formula	symmetry	case	method	remark	result
monoclinic HfO2	P21/c	interstitial Ir, net spin 1 μB at charge +2 and 0 μB at charge +1	DD-r2SCAN	-	double donor level (+1/+2) above Ev 2.85 eV; double donor level (+1/+2) below Ec 3.73 eV
4H-SiC	P63mc	Ca on Si's site, on the quasi-cubic site of Si, net spin 1 μB at charge +1 and 2 μB at charge 0	HISS	the spin is unsure; may be a broken-symmetry spin state; this method missed its lab check	donor level (0/+1) above Ev 0.90 eV; donor level (0/+1) below Ec 2.79 eV